Computed values

r²SCAN run on PbSe2 (I4/mcm), +1.5% biaxial strain in the (001) plane (remark: without LO-TO splitting) finished: top optical phonon = 266 cm⁻¹
HSE06 run on cubic Nb₃CrC₄ (Pm-3m), -2% (001) biaxial strain (remark: without LO-TO splitting) finished: top optical phonon = 686 cm⁻¹